When the reaction HfCl4 → HfCl3* + Cl* at a full inhibitor layer of pivalic acid (bound by tBuCOOH + OH* → C5H9O2* + H2O; 3.3 per nm²) on amorphous HfO2 with 6.7 OH per nm² (1.19 nm² cell) is calculated with r2SCAN+rVV10 (remark: one patch of a glass that a learned potential made), the d(Hf–O) of the reacting pair at the TS is 1.99 angstrom, the shorter of the two Cl-Hf distances involved in the reaction at the transition state is 2.69 angstrom and the longer reacting Cl-Hf distance at the transition state is 3.49 angstrom.
We ran r2SCAN+rVV10 on the reaction [C2H3O2]* + HfCpCl3 → Cl* + [C2H3O2]Hf(C5H5)Cl2* (HfCpCl3 = trichloro(cyclopentadienyl)hafnium) at a full inhibitor layer of acetic acid (bound by AcOH → C2H3O2* + ½ H2; 6.7 per nm²) on bare Cu(111) surface (1.48 nm² of surface per supercell) and found that its d(Hf–O) of the reacting pair at the TS is 2.12 angstrom, its d(Hf–Cl) of the reacting pair at the TS is 3.05 angstrom and its d(Cl–Cu) of the reacting pair at the TS is 2.46 angstrom.